DFT results

Q: What does RPBE give for Rh at the Σ5 (310)[001] symmetric tilt grain boundary in bcc Mo (one solute atom per 0.78 nm²) (remark: the same calculation in r2SCAN missed its lab check)?
A: The E_seg,min (from a bulk Mo substitutional site, negative if bound) is -0.81 eV.